{"compound": "HfPtPd2", "space_group": "P4/mmm", "method": "PET-OMAD-S (machine-learned potential)", "G_H [GPa]": 97.90, "polycrystalline Young's modulus (Hill) [GPa]": 251.9, "C11 [GPa]": 299.5, "C12 [GPa]": 156.8, "C13 [GPa]": 141.5, "C33 [GPa]": 292.6}
{"compound": "ZnPb₂I₆", "space_group": "C2/m", "method": "r2SCAN+rVV10", "ρ [g/cm^3]": 5.783, "mean nearest-neighbour distance [Å]": 3.001, "lattice parameter along the a axis [Å]": 15.99, "lattice parameter b [Å]": 4.362, "c [Å]": 10.56, "β (conventional cell) [°]": 104.6}
{"compound": "MoV₂S₆", "space_group": "R3̄", "system": "in the MoSn₂S₆ lattice", "method": "HISS", "computed E_g [eV]": 0.00}
{"compound": "ScInSe₂", "space_group": "Amm2", "method": "r2SCAN", "remark": "without LO-TO splitting", "highest phonon wavenumber at q = 0 (without LO–TO splitting) [1/cm]": 218}
{"compound": "Ga₃B₂P₅", "space_group": "R3m", "method": "PBEsol", "v_t (polycrystal) [km s⁻¹]": 4.231, "elastic-constant Debye temperature T_D [K]": 547.6}
{"compound": "HfAgCu₄", "space_group": "F4̄3m", "method": "r2SCAN-L", "density of states within about 0.2 eV of the Fermi energy [states/eV per atom]": 0.522}
{"compound": "TiAl3-type Pd₃In", "system": "7.5 GPa", "method": "r2SCAN", "V/N [Å3/atom]": 15.3}
{"compound": "Ba2Au", "space_group": "P-3m1", "method": "r2SCAN", "density of states within about 0.2 eV of the Fermi energy [states/eV per atom]": 0.827, "mean carrier speed at the Fermi energy [10⁵ m/s]": 4.299}
{"compound": "ScWN₃", "space_group": "Pmc2₁", "method": "PBEsol", "static dielectric constant ε_0": 32.5}
{"compound": "MoSi2-type Ti₂Pd", "system": "-1.5% strain applied along the [100] axis", "method": "LDA", "lowest q = 0 optical phonon frequency ν_opt (minus sign if imaginary) [1/cm]": 160.3}
{"compound": "Ti2WCu", "space_group": "P4/mmm", "method": "PET-OMat-S (machine-learned potential)", "G_H [GPa]": 44.77, "polycrystalline Young's modulus (Hill) [GPa]": 121.6, "C11 [GPa]": 202.8, "C12 [GPa]": 142.4, "C13 [GPa]": 101.4, "C33 [GPa]": 195.9}
{"compound": "K₂TeBr₄I₂", "space_group": "I4/m", "method": "PET-MAD-S 1.6 (machine-learned potential)", "V/N [Å3/atom]": 37.1}
{"compound": "MgPb₂Br₅Cl", "space_group": "Cm", "method": "PET-OMat-S (machine-learned potential)", "bulk elastic modulus [GPa]": 7}
{"compound": "Rb₂V₂Br₅Cl", "space_group": "Amm2", "method": "r2SCAN", "remark": "not the ground state", "highest spin moment of any atom [μB]": 2.618}
{"compound": "NbW₂Mo", "space_group": "F4̄3m", "method": "r2SCAN", "bulk resistivity at room temperature [μΩ·cm]": 5.1}
{"compound": "BaSnZnSb2", "space_group": "Cmc21", "method": "PBEsol", "ρ [g/cm^3]": 6.247, "mean nearest-neighbour distance [Å]": 2.936}